tetragonal Ag₂MnGeS₄ (I4̄) by r2SCAN and HSE06 → largest squared electromechanical coupling factor for thickness-shear vibration 8.0 %, largest thin-film piezoelectric coefficient e_31,f 0.40 C/m2, maximum piezoelectric energy-harvesting figure of merit (FOM) 2.2 GPa
Sr4Sn4O11 (P1), holes by HSE06 + SOC → 300 K Seebeck coefficient when doped to 1e+18 carriers per cubic centimeter 532 μV K⁻¹, 300 K Seebeck coefficient when doped to 1e+19 carriers per cubic centimeter 335 μV K⁻¹, 300 K Seebeck coefficient when doped to 1e+20 carriers per cubic centimeter 149 μV K⁻¹, 300 K Seebeck coefficient when doped to 1e+21 carriers per cubic centimeter 23 μV K⁻¹
In4As3P (Pmm2) by r2SCAN+rVV10 and r2SCAN (remark: signs depend on the cell's orientation) → e15 -0.06 C/m2, e24 0.06 C/m2, e31 -0.05 C/m2, e32 0.06 C/m2, e33 0.00 C/m2
Ba3SrBi2O9 (P-3m1) by r2SCAN + SOC (remark: The undoped crystal's own electrons and holes change the coefficient by 10 μV/K or more up to 10¹⁸ per cm³ at 600 K and up to 10²⁰ at 900 K, and the second set's often at heavier doping and lower temperature too. Those values, of which some even have their sign reversed, hang on the gap, and on giving electrons and holes the same relaxation time. r2SCAN usually makes a gap too narrow) → intrinsic thermopower at 600 K -426 μV K⁻¹, intrinsic thermopower at 900 K -287 μV K⁻¹